According to r2SCAN, ZrSn3S6Se2 (R-3m) has a minimum optical phonon frequency ω_min at the Γ point (imaginary modes negative) of 33.97 cm^-1.
At the r2SCAN+D3(BJ) level, K5AuI4 (I4/mmm) shows a minimum optical phonon frequency ω_min at the Γ point (imaginary modes negative) of 15.84 cm^-1, a mean electronic dielectric constant ε∞ of 2.965, a long-wavelength index of refraction (isotropic average) of 1.722 and a ne − no of -0.008.
At the PBEsol level, ordered Ba0.25Ca0.75Se (P4/mmm) (pressure: 4 GPa) shows a minimum optical phonon frequency ω_min at the Γ point (imaginary modes negative) of 43.70 cm^-1, a mean electronic dielectric constant ε∞ of 6.032, a long-wavelength index of refraction (isotropic average) of 2.456 and a ne − no of 0.004.
According to HSE06, TiSn2O6 (P-31m) (at the lattice parameters of ZrSn2O6) has a minimum optical phonon frequency ω_min at the Γ point (imaginary modes negative) of -140.4 cm^-1.
According to BEEF-vdW, vanadium(IV) telluride (P-3m1) (remark: doubtful: it relaxed to a cell whose proportions differ from the given one's by over 8%) has a minimum optical phonon frequency ω_min at the Γ point (imaginary modes negative) of 95.69 cm^-1.
According to HSE06, FeAsTe (P21/c) (-2% uniaxial strain along [010]) has a minimum optical phonon frequency ω_min at the Γ point (imaginary modes negative) of 108.7 cm^-1.
According to PET-OMAD-S (machine-learned potential), MoCuZn (P4mm) has a minimum optical phonon frequency ω_min at the Γ point (imaginary modes negative) of 70.68 cm^-1.
According to HSE06, Zr2AuAg (Pmmm) (remark: doubtful: it relaxed to a cell whose proportions differ from the given one's by over 8%) has a minimum optical phonon frequency ω_min at the Γ point (imaginary modes negative) of 79.37 cm^-1.
At the GAM level, ordered Cd0.25Hg0.75Te (R3m) (pressure: 0.5 GPa) shows a minimum optical phonon frequency ω_min at the Γ point (imaginary modes negative) of 17.86 cm^-1.
According to PET-OMAD-S (machine-learned potential), Ti2ZrMoN4 (P-6m2) has a minimum optical phonon frequency ω_min at the Γ point (imaginary modes negative) of 114.0 cm^-1.
According to HSE12s, Ru3Ga (Fm-3m) (at the lattice parameters of Fe3Ga) has a minimum optical phonon frequency ω_min at the Γ point (imaginary modes negative) of 184.4 cm^-1.
At the PBEsol level, Cd2PbS2Te (P3m1) (at the lattice parameters of Cd2HgS2Te) shows a minimum optical phonon frequency ω_min at the Γ point (imaginary modes negative) of -26.02 cm^-1.
At the PBEsol level, Al4PAsSb2 (R3m) (+1.2% [1-100]/[11-20] shear strain) shows a minimum optical phonon frequency ω_min at the Γ point (imaginary modes negative) of 41.32 cm^-1.
According to MACE-MPA-0 (machine-learned potential), Rb2MoCl4Br2 (I4/mmm) has a minimum optical phonon frequency ω_min at the Γ point (imaginary modes negative) of 13.46 cm^-1.
At the r2SCAN+D3(BJ) level, CaClI (C2/m) shows a minimum optical phonon frequency ω_min at the Γ point (imaginary modes negative) of 43.08 cm^-1.
According to PET-OMat-S (machine-learned potential), stannic selenide (I-42d) (uniaxially strained by -4.5% along [110]) has a minimum optical phonon frequency ω_min at the Γ point (imaginary modes negative) of 36.06 cm^-1.